| formula | space group | case | method | average DOS within approximately ±0.4 eV of the Fermi level [states/eV per atom] |
|---|---|---|---|---|
| Ti5Si3 | P63/mcm | Li substituting for Ti (15-fold site), 1 in 20 | HSE06 | 0.407 |